Computed values

r2SCAN+rVV10 predicts that Pb$_{2}$BiInS$_{5}$ [Cmc2$_{1}$] has a formation energy per atom of -0.63 eV/atom.

r2SCAN gives LaCoN$_{3}$ [C2/m] an elastic stiffness C44 of 17.3 GPa, an elastic stiffness C55 of 10.9 GPa, an elastic stiffness C66 of 11.8 GPa, an elastic stiffness C15 of 4.2 GPa, an elastic stiffness C25 of -3.3 GPa and an elastic stiffness C35 of -4.8 GPa.

r2SCAN gives Co$_{8}$Zn [I4/mmm] a wavelength at the reflectance minimum of 430 nm and a R$_{min}$ at the reflectivity dip of 53 %.

r2SCAN predicts that Sc$_{8}$AuGa$_{2}$ [C2/m] has a resistivity × MFP, worst axis of 72.6 ×10⁻¹⁶ Ω m².

r2SCAN shifted to the HSE06 gap gives Pb(N$_{3}$)Br [Pnma] an E$_{onset}$ (direct absorption, α = 1/μm) of 3.85 eV, a calculated absorption onset relative to the band gap of 0.34 eV, an E$_{onset}$ (direct absorption, α = 10/μm) of 3.97 eV, a 589 nm absorption coefficient due to k-conserving transitions of 0.00 per μm and a theoretical maximum power conversion efficiency of a 0.5 μm thick solar cell from direct absorption of 0.1 %.

r2SCAN gives LaMgCuGa [F-43m] an ε$_{2}$ at 0.5 eV excluding the intraband (Drude) term of 6.9, an ε$_{2}$ at 0.75 eV excluding the intraband (Drude) term of 16, an ε$_{2}$ at 1 eV excluding the intraband (Drude) term of 24, an ε$_{2}$ at 1.25 eV excluding the intraband (Drude) term of 26, an ε$_{2}$ at 1.5 eV excluding the intraband (Drude) term of 29 and an ε$_{2}$ at 2 eV excluding the intraband (Drude) term of 20.

HSE06 gives CsK$_{2}$TiF$_{6}$ [P2$_{1}$/c] a calculated VBM–CBM gap of 3.27 eV.

HSE06 gives Cu$_{2}$ZnGeTeS$_{3}$ [Cm] a calculated minimum direct energy gap of 1.13 eV, a calculated fundamental gap including spin–orbit effects of 1.11 eV and a calculated lowest direct bandgap including spin-orbit interaction of 1.11 eV.

r2SCAN predicts that SrScGa$_{2}$Al$_{2}$ [P-3m1] has an electron occupation of the 3p subshell per aluminum atom of 2.3 and an aluminum 3p band centre (filled states only, Fermi level at zero) of -3.26 eV.

r2SCAN gives SrRuOsO$_{6}$ [P312] a NN Os–O separation of 1.94 angstrom, a NN Ru–O separation of 1.96 angstrom and a NN Sr–O separation of 2.53 angstrom.

r2SCAN predicts that AgSnGeS$_{4}$ [Imma] has a rigidity modulus of 14.5 GPa, a modulus of elasticity in tension of 40.5 GPa, a lateral contraction ratio ν of 0.40, a mass per unit volume of 4.68 g/cc, an incompressibility K of 66.4 GPa and an A$_{U}$ of 2.2.

r2SCAN shifted to the HSE06 gap gives GdY3O6 [C2] a long-wavelength index of refraction of 1.90, an optical permittivity ε$_{opt}$ of 3.62, an optical constant n at 589 nm of 1.93, a long-wavelength birefringence of 0.000, a birefringence Δn at 589 nm of 0.000 and an Abbe's number of 44.